CaAg₂Se₂(11-20) surface (P-3m1), 6.4 Å film | DFT-PBEsol | E_vac − E_CBM 3.68 eV
MgHg₂SSe₂(100) surface (Cmc2₁), 12.7 Å film | DFT-HSE06 | valence band maximum below the vacuum level 6.44 eV
Ga3Al3As4Sb2 (P3m1) | DFT-HSE06 | calculated width of the largest electronic gap close to EF 0.549 eV | calculated occupied-unoccupied gap 0.549 eV
TiNb₂Ru₃(110) surface (P4/mmm), 8.6 Å film | DFT-PBEsol | work function φ 4.53 eV
Ru₂NiCu(110) surface (P4/mmm), 5.4 Å film | r²SCAN+rVV10 | work function φ 4.92 eV
WAl₅ (P6₃22), rhenium-on-aluminum substitution (ReAl) (site 3 of 3), 1 in 30 | TM (remark: doubtful: it includes the strain energy of another functional's geometry) | substitution energy 0.78 eV
γ-molybdenum monocarbide, bismuth-on-molybdenum substitution (BiMo), 1 in 18 | DFT-HSE06 | near-Fermi-level density of states (DOS, window half-width ≈ 0.4 eV) 0.187 states/eV per atom
Ba₄SSe₃ (Pmmm), bromine-on-sulfur substitution (BrS), 1 in 4 | r²SCAN+D3(BJ) (remark: doubtful) | cell spin magnetic moment 0.000 Bohr magnetons | largest on-site spin moment 0.000 Bohr magnetons